First-principles data

Crystal	Space group	System	Method	Direction-averaged μe at 300 K [cm²/(V s)]	Mean electron mobility in the plane of strain at 300 K [cm²/(V s)]	μe at 300 K (⊥ strained plane) [cm²/(V s)]	one-third of the trace of the hole mobility tensor at 300 K [cm²/(V s)]	μh (strain-plane average, 300 K) [cm²/(V s)]	Hole mobility perpendicular to the strained plane at 300 K [cm²/(V s)]
GaInSSe	R3m	-1% (0001) biaxial strain	PBEsol on HSE06 bands+SOC	585.9	554.4	648.9	73.30	26.29	167.3